Simulation summary

According to SevenNet-0 (machine-learned potential), Nb₆C₅As (P3̄1m) has an energy of formation of -0.33 eV/atom.
According to HSE06, AgInSTe (R3m) has an energy of formation of -0.31 eV/atom.
At the PBEsol level, CoPtNi2 (P4/mmm) shows an energy of formation of -0.05 eV/atom.
According to HSE06, Sc₄MoIr₃ (I4/mmm) (remark: doubtful) has an energy of formation of -0.80 eV/atom.
At the r²SCAN level, calcium-ferrite-type CaGa2O4 (Pnma) shows an energy of formation of -2.48 eV/atom.
According to PBEsol+D3(BJ), SnCd2S2Se (I4mm) (remark: doubtful: it includes the strain energy of another functional's geometry) has an energy of formation of -0.56 eV/atom.
According to RPA@r2SCAN, B₄P₂AsSb (P3m1) has an energy of formation of -0.11 eV/atom.
According to r²SCAN, CaIn2GeO6 (R-3) has an energy of formation of -2.12 eV/atom.
According to RPA@r2SCAN, Ti₃Cr₂ (R3̄m) has an energy of formation of 0.00 eV/atom.
At the PBEsol level, Cs₂N₃Cl (P4/mbm) shows an energy of formation of -0.83 eV/atom.
At the MACE-MPA-0 (machine-learned potential) level, Ir₅Cu₂Ni (R3̄m) shows an energy of formation of 0.30 eV/atom.
At the LDA level, PtGeTe (Pca2₁) (remark: doubtful: it includes the strain energy of another functional's geometry) shows an energy of formation of -0.50 eV/atom.